[r²SCAN with spin–orbit coupling] LaCrMoO6 (P-31c): orbital moments (spins along c, Cr) = -0.028 μB, orbital moments (spins along c, Mo) = -0.007 μB, orbital moments (spins along [1 −1 0], Cr) = -0.026 μB, orbital moments (spins along [1 −1 0], Mo) = -0.004 μB
[r2SCAN] La11Cu4Si6 (C2/m): elastic constant (C46) = 2.4 GPa
[r²SCAN+rVV10] Sr3Al2Sb4 (strontium aluminum antimonide) (C2/m, No. 12): volume = 31.4 Å³/atom
[r²SCAN+U+rVV10] CsRb2MnBr5 (cesium rubidium manganese bromide) (I4/mcm, No. 140): formation energy = -1.79 eV/atom
[r2SCAN] YGa4Al (Pmma): mean Bader basin volume (Y) = 15.4 Å³, mean Bader basin volume (Ga) = 20.2 Å³, mean Bader basin volume (Al) = 15.0 Å³
[r2SCAN] Ca3Ir4Al7 intermetallic (C2/m, No. 12): nearest neighbours (Ir–Al) = 2.47 Å, nearest neighbours (Ca–Ir) = 3.00 Å
[r2SCAN] In12GeBi3 (P4/mmm, No. 123): absorption of a small sphere in water (400 to 700 nm) = 6.5 μm²/μm³, absorption of a small sphere in water (700 to 1350 nm) = 1.5 μm²/μm³
[r²SCAN+U] SrFeIrO6 (P312): largest spin moment within a sphere = 3.41 μB
[r2SCAN] NaZn(CO3)2 (R-3): site moments (Zn) = 0.06 μB, site moments (O) = 0.10 μB
[r2SCAN] CrNi6Ga (P4/mmm): interband ε2 (3 eV) = 13, interband ε2 (5 eV) = 5.6
[HSE06] Mg2RuH6 (magnesium ruthenium hydride) (Fm-3m, No. 225): computed band gap = 4.53 eV
[r2SCAN] Ag4As (silver arsenide) (I4/m, No. 87): electrons per atom (filled shells, Ag 4d) = 9.9, band centre from the Fermi level (filled shells, Ag 4d) = -4.81 eV, electrons per atom (filled shells, As 4s) = 1.9, band centre from the Fermi level (filled shells, As 4s) = -10.86 eV, electrons per atom (filled shells, As 4p) = 3.9, band centre from the Fermi level (filled shells, As 4p) = -3.47 eV